First-principles data

## amorphous In-Ga-Zn oxide (In:Ga:Zn = 2:3:1), O atom (bonded to 1 In, 1 Ga and 1 Zn; 2.78 Å from the defect) at an O vacancy holding one H (charge +1; as H on metal; the missing O was bonded to 1 In and 2 Ga; nearest metals Ga at 1.8 Å, In at 1.9 Å, Ga at 2.8 Å, Ga at 3.3 Å and Ga at 3.4 Å)
HSE06 on r2SCAN geometries results
remark: such values missed their lab check; a learned potential made the glass
¹⁷O NMR quadrupolar coupling parameter C_Q: 5.63 MHz

## a-In–Ga–Zn–O with cation ratio In:Ga:Zn = 3:2:1, O atom (bonded to 2 In and 2 Ga; to 1 In and 2 Ga without the defect; 2.71 Å from the defect) at interstitial H (charge -1; as H on metal; nearest metals In at 1.8 Å, In at 1.9 Å, Ga at 2.9 Å, Ga at 3.0 Å and Ga at 3.1 Å)
LAK on r2SCAN geometries results
remark: such values missed their lab check; a learned potential made the glass; usually not the lowest form at this charge; includes a lasting rearrangement of the glass
¹⁷O NMR quadrupolar coupling parameter C_Q: 2.09 MHz